| formula | space group | theory | stiffness coefficient c11 [GPa] | stiffness coefficient c12 [GPa] | stiffness coefficient c13 [GPa] | stiffness coefficient c22 [GPa] | stiffness coefficient c23 [GPa] | stiffness coefficient c33 [GPa] |
|---|---|---|---|---|---|---|---|---|
| orthorhombic TaMnNiPt | Pmmm, orthorhombic | r2SCAN meta-GGA | 280 | 165 | 156 | 302 | 160 | 389 |
| SrGeV2O8 | C2/m | r2SCAN meta-GGA | 91.5 | 48.7 | 29.1 | 201 | 58.3 | 125 |